First-principles data

At the PBEsol+D3(BJ) level, Zn6SeTe5 in R3, #146 shows a calculated smallest direct gap of 0.963 eV. According to DFT-PBEsol, CsMgAgS2 in Cmme, #67 has a lowest optical phonon at the zone centre (negative if imaginary) of 29.41 cm⁻¹, a mean electronic relative permittivity of 4.703 and a long-wavelength refractive index (mean over directions) of 2.169. At the PET-OMat-S (machine-learned potential) level, Ni2Ga2Sn in P-3m1, #164 shows a bulk modulus of 106 GPa. At the DFT (LDA) level, GeSi3 in Cc, #9 shows a density of states within about 0.2 eV of the Fermi level of 0.127 states/eV per atom. At the hybrid DFT (HSE06) level, CaCu2Sn2 in C2/m, #12 (in the SrCu2Sn2 lattice) shows a calculated band gap of 0.00 eV. At the BEEF-vdW level, Ru5Pt in P-62m, #189 shows a resistivity times mean free path, ρλ (along c) of 5.914 10⁻¹⁶ Ω m². According to DFT (LDA), Ti2BTe in R-3m, #166 has a formation energy of -0.61 eV per atom. According to TPSS, Al5P4Sb in I-4, #82 has a volume of 22.2 Å³ per atom.